Simulation summary

Ta2Hf2CN3 (space group Pmmm, #47) by r2SCAN -> bulk resistivity at room temperature 29.5 μΩ-cm
AgAuZr6 (space group Pm-3, #200) by r2SCAN -> bulk resistivity at room temperature 59.6 μΩ-cm
Ni2TaSi2 (space group I4/mmm, #139), using the HfNi2Si2 cell parameters by r2SCAN -> bulk resistivity at room temperature 28.7 μΩ-cm
HfMoZn4 (space group F-43m) by PBEsol -> bulk resistivity at room temperature 40.4 μΩ-cm